DFT results

[py-sc-fermi, on r2SCAN's energies with HSE06's band edges] BaV8O21 (P-1) (remark: perhaps far too low): log₁₀ of the hole density p (cm⁻³) at 700 K = 3.4
[py-sc-fermi, on r2SCAN+rVV10's energies with HSE06's band edges] AgAuSc2O4 (R-3m), put: acceptor, on: anion, density: 19, kelvin: 700, level: hse06-edges (remark: for the dopant alone): log₁₀ of the hole density p (cm⁻³) at 700 K = 18.6, Fermi level position above the valence band edge at 700 K = 0.30 eV
[py-sc-fermi, on r2SCAN+rVV10's energies with HSE06's band edges] NaAgAl2O4 (P-3m1), put: acceptor, on: anion, density: 19, kelvin: 700, level: hse06-edges (remark: for the dopant alone): log₁₀ of the hole density p (cm⁻³) at 700 K = 15.6, Fermi level position above the valence band edge at 700 K = 0.88 eV